According to DFT (LDA), AgTe in F-43m has an electronic density of states near the Fermi level (within about 0.2 eV) of 0.770 states/eV per atom and an average vF of 6.239 10⁵ m/s.
According to AM05, W2B in I4/mcm has an electronic density of states near the Fermi level (within about 0.2 eV) of 0.583 states/eV per atom.